formula	space group	theory	density [g/cm³]	energy above competing phases [meV/atom]	cohesive energy [eV/atom]	measured
CaMnSe2	P3m1	r2SCAN+rVV10	4.07	134	4.27	-
beta-carbon nitride	-	r2SCAN	3.56	528	5.48	C3N4 (cubic (c-C3N4), primitive): density = 2.62 g/cm³ (X-ray density, recovered to ambient, X-ray diffraction)